Q: What does DFT-r2SCAN give for BaMg$_{3}$GeN$_{4}$ (Cm)?
A: The maximum phonon frequency is 770 cm^-1, the highest LO phonon frequency at Γ is 770 cm^-1, the phonon band centre is 360 cm^-1, the equivalent Debye temperature for the first phonon frequency moment is 691 K, the largest phonon band gap is 0 cm^-1 and the zero-point energy is 67.0 meV atom⁻¹.